Computed values

Crystal & Case & Functional & Remark & Free-energy increase ΔG at 25 °C between the two states identified by ωB97M-V as setting the barrier [kJ/mol] \\
\hline
aqueous cleavage of the Si-O bond of SiF3-OAs(OH)2 (a cluster model of arsenic-doped oxide) by HF with H3O⁺ & 3 further explicit waters, etchant at 1 mol/L, its parts already together, associative path & B3LYP-D4/C-PCM & this method missed its lab check & 20.2 \\